{"compound": "free-standing ZrO2 slab (parent phase: monoclinic P21/c, orientation: (-111), cation layers: 5)", "system": "both in-plane lattice parameters strained by -1.5%, bare faces", "method": "r²SCAN+rVV10", "remark": "not checked against measurements; the k-mesh can miss a band edge", "ionization energy averaged over both surfaces [eV]": 6.96, "mean electron affinity of the two faces [eV]": 3.01, "calculated bandgap (counting any surface states) [eV]": 3.95}
{"compound": "free-standing Hf0.5Zr0.5O2 slab (parent phase: monoclinic P21/c, orientation: (010), cation layers: 6)", "system": "planes occupied alternately by Hf and Zr, each termination modified by 1 × (2 N instead of 3 O) in a 27 Å² cell", "method": "HSE06 on r²SCAN+rVV10 geometries", "remark": "not checked against measurements; the k-mesh can miss a band edge", "depth of the valence band maximum below the higher of the two surface vacuum levels [eV]": 7.85, "ionisation potential referenced to the lower of the two faces' vacuum levels [eV]": 5.58, "depth of the conduction band minimum below the higher of the two surface vacuum levels [eV]": 4.76, "E_vac − E_CBM on the side where the vacuum level is lower [eV]": 2.49, "calculated bandgap (counting any surface states) [eV]": 3.09}
{"compound": "a free-standing (111) film of 4 cation layers cut from cubic (Fm-3m) HfO2", "system": "bare, held to its symmetry", "method": "one-shot HSE06 on r²SCAN+rVV10 orbitals and geometries", "remark": "this method missed its lab check; keeps its phase only while its symmetry is held; the k-mesh can miss a band edge", "ionisation energy I from bulk E_v (mean of top and bottom faces) [eV]": 7.87}
{"compound": "wurtzite ZnO (11-20) slab model (space group P63mc, 10 cation layers, no substrate)", "system": "O-to-N exchange at 3:2, 1× per face per 29 Å² cell", "method": "r²SCAN+rVV10", "remark": "the same calculation in HSE06 missed its lab check; the k-mesh can miss a band edge", "ionisation energy I from bulk E_v (mean of top and bottom faces) [eV]": 5.45}